Computed values

Formula, Case, Method, Remark, Energy gained as the hydroxylated monolayer bonds to the metal and releases H2 (positive if favorable) [J/m²]
Ir(111) under a methylated silica monolayer that faces it with 2 metal-bound oxygens and 2 hydroxyl groups per Si8O12 cell, low-k dielectric model, r²SCAN+rVV10, not checked against measurements; an idealized interface, 0.273
Rh(111) under a methylated silica monolayer that faces it with 2 metal-bound oxygens and 2 hydroxyl groups per Si8O12 cell, a model of a low-k dielectric, r²SCAN+rVV10, not checked against measurements; an idealized interface; one of the cells came out magnetic, 0.374